First-principles data

Q: What does DD-r2SCAN give for C on O's site in HfZrO4 (Pc) (on the O site with 2 Hf + 2 Zr neighbours at a mean 2.19 Å, net spin 1 μB at charge -1 and 0 μB at charge -2) (remark: one charge is never the lowest (negative U); the host also self-traps holes; such values missed their lab check)?
A: The emission FWHM at 0 K for hole capture in charge state -2 is 0.50 eV.

Task: estimate the DD-r2SCAN result for a nearest-neighbor H_i–O_i pair in monoclinic HfO2 (P21/c) (total spin moment of 1 μB in the -2 charge state and 0 μB in the -3 charge state, with a metastable structure in the -2 charge state) (remark: one charge is never the lowest (negative U); the pair isn't bound at some charges; such values missed their lab check).
Answer: PL band width W(0 K) for electron capture by the -2 state 0.74 eV

Q: What does DD-r2SCAN give for the point defect Ag_Si in 3C-SiC (F-43m) (total magnetic moment 2 μB for q = +1 and 3 μB for q = 0) (remark: such values missed their lab check)?
A: The PL band width W(0 K) for electron capture by the +1 state is 0.31 eV.